r²SCAN ΔSCF run on Ga-Zn-O in the amorphous phase (Ga:Zn at. ratio 1:5), O atom (neighbours Zn at 1.86 Å (which has 4 O), Zn at 1.90 Å (4 O), Zn at 1.93 Å (4 O); 2.78 Å from the defect) at an O vacancy holding one H (charge -1; as H on metal; the missing O was bonded to 4 Zn; nearest metals Zn at 1.8 Å, Zn at 1.8 Å, Zn at 2.2 Å, Zn at 2.7 Å and Zn at 3.3 Å) (remark: not checked against measurements; a learned potential made the glass; metals trap two of the electrons, and in HSE06 such forms are almost never as stable as charge +1; without the cell's charged background, about 0.2 eV higher per unit of positive charge) finished: core-level O 1s binding-energy shift (relative to its element's mean in the defect-free film) = -0.60 eV
r²SCAN ΔSCF run on low quartz (SiO2), F on the O site paired with Al on the Si site (F(O)–Al(Si)), charge 0, atom: O with 1 Si at 1.59 Å and 1 Al at 1.70 Å, 1.7 Å from the defect (remark: such values missed their lab check) finished: core-level O 1s binding-energy shift (relative to the perfect crystal) = -1.02 eV, initial-state part of the O 1s shift (relative to the perfect crystal) = -0.94 eV, final-state (screening) part of the O 1s shift (relative to the perfect crystal) = -0.08 eV
PBEsol ΔSCF on r²SCAN geometries run on m-HfO2, Rh interstitial defect (Rh(i)), charge +3, atom: O with 1 Rh at 2.02 Å and 3 Hf at 2.13 to 2.22 Å, 2.0 Å from the defect (remark: such values missed their lab check) finished: core-level O 1s binding-energy shift (relative to the same site in the perfect crystal) = 1.37 eV, core-level O 1s binding-energy shift (relative to the mean over O's sites in the perfect crystal) = 1.13 eV
r²SCAN ΔSCF run on In-Ga-O in the amorphous phase (In:Ga at. ratio 2:1), O atom (neighbours Ga at 1.81 Å (which has 4 O), In at 2.13 Å (5 O), In at 2.15 Å (7 O); 2.25 Å from the defect) at an O vacancy (charge +2; the missing O was bonded to 2 In and 2 Ga; nearest metals Ga at 2.2 Å, In at 2.6 Å, In at 2.7 Å, Ga at 2.7 Å and Ga at 3.4 Å) (remark: not checked against measurements; a learned potential made the glass; without the cell's charged background, about 0.2 eV higher per unit of positive charge) finished: core-level O 1s binding-energy shift (relative to its element's mean in the defect-free film) = 0.12 eV